Computed values

At the LDA level, ZrNbFe₂P₂ (Pmn2₁) shows an average volume per atom of 12.8 Å³ per atom.

According to r2SCAN, Mg₃VRh₄ (R-3m) has an average volume per atom of 14.3 Å³ per atom.